| Formula | Theory | Remark | Site-to-site spread (1σ) in the energy of an OH group next to two trapped electrons, referenced to the hydride, for charge state -1 [eV] |
|---|---|---|---|
| interstitial H in a non-crystalline In-Sn-Zn mixed oxide (In:Sn:Zn = 1:1:1 by moles of metal) | r²SCAN | a learned potential made the glass; not checked against measurements; some of its traps are shallow in r2SCAN, and may ionise in a larger cell | 0.68 |